Calculated properties

compound & theory & remark & site-to-site jump frequency per path along the second-easiest direction at 25 °C [s⁻¹] & site-to-site jump frequency per path along the second-easiest direction at 100 °C [s⁻¹] & site-to-site jump frequency per path along the second-easiest direction at 250 °C [s⁻¹] & site-to-site jump frequency per path along the second-easiest direction at 400 °C [s⁻¹] \\
\hline
single copper atom on the (100) face of tungsten & transition-state theory on RPBE with r²SCAN+rVV10's prefactor & the same calculation in r2SCAN+rVV10 missed its lab check on barriers & 91 & 12000 & 3.2e+06 & 6.9e+07 \\